First-principles data

bare Ru(0001), reaction Ru-[C4H10Si]* + HfCl4 → Ru-HfCl3* + [C4H10Si]Cl at a full inhibitor layer of butylsilane (bound by SiH3(nBu) → SiC4H10* + H2; 6.3 per nm²), 1.57 nm² cell
functional: r²SCAN+rVV10
remark: not checked against measurements; from a constrained structure, not a true saddle; the reference layer relaxed to a lower form
transition-state energy relative to the separated reactants: 4.69 eV
activation barrier from the adsorbed state: 5.06 eV

clean (110) surface of tungsten, reaction [C4H9S]* + MoCp2H2 → H* + [C4H9S]MoH(C5H5)2 (MoCp2H2 = bis(cyclopentadienyl)dihydridomolybdenum) at a full inhibitor layer of butanethiol (bound by BuSH → C4H9S* + ½ H2; 6.1 per nm²), A = 1.48 nm² per cell
functional: rev-vdW-DF2//r²SCAN+rVV10
remark: not checked against measurements; from a constrained structure, not a true saddle
transition-state energy relative to the separated reactants: 6.26 eV
activation barrier from the adsorbed state: 6.57 eV

clean (111) surface of copper, reaction [C3H4F3S]* + HfCl4 → Cl* + [C3H4F3S]HfCl3 at a full inhibitor layer of CF3C2H4SH (bound by CF3C2H4SH → C3H4SF3* + ½ H2; 6.1 per nm²), less one molecule per cell,, A = 1.48 nm² per cell
functional: r²SCAN+rVV10
remark: not checked against measurements; from a constrained structure, not a true saddle; the reference layer relaxed to a lower form
transition-state energy relative to the separated reactants: 1.56 eV
activation barrier from the adsorbed state: 2.00 eV

non-crystalline SiO₂ with 4.1 surface OH groups per square nanometer, reaction O-H* + MoO2Cl2 → O-MoO2Cl* + HCl at a full inhibitor layer of benzoic acid (bound by PhCOOH + OH* → C7H5O2* + H2O; 3.4 per nm²), less one molecule per cell,, A = 1.45 nm² per cell
functional: ωB97M-V//r²SCAN+rVV10
remark: not checked against measurements; one patch of a glass that a learned potential made; the slab has a lower form
transition-state energy relative to the separated reactants: 0.05 eV
activation barrier from the adsorbed state: 1.02 eV
ΔE_r for forming the adsorbed products from the non-interacting reactants: -0.12 eV
overall energy change of reaction from isolated reactants to isolated products: -0.04 eV

non-crystalline HfO₂ with 6.7 surface OH groups per square nanometer, reaction [C4H9S]* + LaCp3 → C5H5* + [C4H9S]La(C5H5)2* (LaCp3 = tris(cyclopentadienyl)lanthanum) at a full inhibitor layer of butanethiol (bound by BuSH + OH* → C4H9S* + H2O; 3.3 per nm²), A = 1.19 nm² per cell
functional: HSE06-D3(BJ)//r²SCAN+rVV10
remark: not checked against measurements; an unconfirmed saddle; one patch of a glass that a learned potential made
transition-state energy relative to the separated reactants: -0.02 eV
activation barrier from the adsorbed state: 1.18 eV

bare TiN(100), reaction MoCl5 → MoCl4* + Cl* at a full inhibitor layer of benzoic acid (bound by PhCOOH → C7H5O2* + ½ H2; 5.6 per nm²), less one molecule per cell,, 1.78 nm² cell
functional: optB88-vdW//r²SCAN+rVV10
remark: not checked against measurements; the top may be a constrained point on the way into the layer
transition-state energy relative to the separated reactants: 1.47 eV
shift of the transition-state energy by the inhibitor, inhibited less uninhibited surface, each at its best site: 6.54 eV

0.50 ML O/Mo(110) in the (2×1) phase (3-fold hollow sites), reaction Hf(NMe2)4 → C8H23HfN4* + H* (by C-H scission, on the surface's metal atoms; Hf(NMe2)4 = tetrakis(dimethylamido)hafnium) at a full inhibitor layer of aniline (bound by aniline → C6H6N* + ½ H2; 3.9 per nm²), A = 1.82 nm² per cell
functional: r²SCAN+rVV10
remark: not checked against measurements; the inhibitors move aside, over an unknown barrier
transition-state energy relative to the separated reactants: 0.65 eV
activation barrier from the adsorbed state: 1.46 eV
shift of the transition-state energy by the inhibitor, inhibited less uninhibited surface, each at its best site: 3.20 eV